| Crystal | Case | Theory | Energy of mixing from HfZrS2Se2 and HfZrS2Te2 as such sheets [meV/atom] |
|---|---|---|---|
| HfZrS2TeSe | 2D sheet | PBE | 3.082 |